Simulation summary

Calculations on hexagonal tantalum(III) nitride [P-6m2] (WC-type structure, under a constant hydrostatic pressure of 4 GPa, in tension along [0001], other stresses relaxed, stress and strain counted from the hydrostatic state) with r2SCAN (remark: past the first instability in r2SCAN) yield a shortest Ta–N bond length at peak stress among bonds present in the unstrained crystal of 2.52 angstrom and a d_max(Ta–N) at peak stress over pairs that are neighbors at zero strain of 2.52 angstrom.